MgNaScSe₂Te in #160 by HSE06 hybrid DFT → calculated Eg^dir 2.31 eV